Calculated properties

Sc3InCr2O12 (Amm2) | DFT (PBEsol) | median photon energy hν for optical transitions 5.479 eV | enthalpy of mixing ΔH_mix from the I-42m end members In2CrO6 and Sc2CrO6 10.03 meV/atom
In2Cu5Ni (No. 123) | r2SCAN meta-GGA | a-axis lattice constant 3.766 angstrom | unit-cell parameter c 7.662 angstrom
Ga2ZnCu9 (No. 123), neutral Zn antisite on the Cu site (site 3 of 4), 48-atom cell, from the pure elements | r2SCAN+D3(BJ)-ATM+SOC (remark: doubtful: it includes the strain energy of another functional's geometry) | formation energy E_f 0.09 eV
Co2TiSc, (110) film, about 8 Å thick, with Mg for the outermost Sc | HSE06 hybrid DFT | work function 4.18 eV
La5P4S (I4/mmm), (001) surface, 14.9 Å film | r2SCAN meta-GGA | specific surface energy 0.71 J m⁻²
W6Ta (No. 148) | EAM (force field) | stiffness matrix element C44 137.9 GPa | ν (Hill average) 0.290 | vL (polycrystal) 5.046 km s⁻¹ | polycrystalline transverse sound velocity 2.745 km s⁻¹ | Debye characteristic temperature from elastic data 361.1 K
AlGa2BN4 (No. 111), Si atom occupying a B lattice site, 1 in 4 | HSE06 hybrid DFT | substitution energy 0.78 eV
Bi2AuRb2Cs3 (No. 166), neutral Cs vacancy defect (next to 6 Bi, 2 Cs and 6 Rb), 32-atom cell | r2SCAN meta-GGA | average outward movement of the atoms coordinating the defect site -0.107 angstrom | largest host-atom relaxation distance 0.275 angstrom
Zn4Ag4Ba (No. 87), (001) surface, 9.1 Å film | r2SCAN meta-GGA | mean nearest-neighbor separation 2.696 angstrom | distance between the top and bottom atomic planes of the slab 7.135 angstrom | minimum interatomic distance 2.564 angstrom
Zn2Si2Bi3P (No. 1) | DFT (PBEsol) | volume 26.7 A^3/atom
BaIrRhP2 (I-4m2) | HISS | density of electronic states g(E) within roughly 0.2 eV on either side of the Fermi level 0.390 states/eV per atom
Al3Co2Rh (No. 123), (110) surface, 8.2 Å film | DFT (PBEsol) | density of electronic states g(E) within roughly 0.2 eV on either side of the Fermi level 0.651 states/eV per atom | near-EF spin polarization -4.97 % | highest spin moment of any atom 0.083 μ_B
ZrAgKF6 (No. 149), Br atom occupying a F lattice site, 2.78% Br | r2SCAN meta-GGA | calculated largest Eg near the Fermi energy 3.591 eV | calculated E_gap (HOMO-LUMO) 3.591 eV
SnC6Si (No. 82) | r2SCAN meta-GGA | hole effective mass (harmonic mean over directions) 0.409 m_0 | median photon energy hν for optical transitions 7.210 eV
La8Ge5As (No. 82) | DFT (PBEsol) | density of electronic states g(E) within roughly 0.4 eV on either side of the Fermi level 0.664 states/eV per atom
Si2CSn (No. 40) | sX-LDA | calculated Eg 0.00 eV